When the Ta4NbRe3 (111) surface [Pmmm] is calculated with r²SCAN, the surface energy σ is 3.4 J m-2.
We ran r²SCAN on the Hg2BeTe3 (010) surface [Cmc21] and found that its surface energy σ is 0.2 J m-2.
We ran r²SCAN on the (100) surface of ZrCr2 [Cmcm] and found that its surface energy σ is 2.0 J m-2.
When the Ta2CrB2 (110) surface [P4/mbm] (non-spin-polarized) is calculated with GGA-PBEsol, the surface energy σ is 4.0 J m-2.